crystal & symmetry & system & method & remark & result \\
\hline
rock-salt YSe & Fm-3m & -0.8% uniaxial strain along [001] & LDA & - & density of states within about 0.2 eV of the Fermi level 0.472 states/eV per atom; mean Fermi velocity 8.738 10⁵ m/s; energy relative to the unstrained cell 0.996 meV/atom; uniaxial stress, positive in tension -1.857 GPa \\
Pd₂PtAl₂ & C2 & - & PET-OMat-S (machine-learned potential) & without LO-TO splitting & highest zone-center phonon frequency 372 cm⁻¹ \\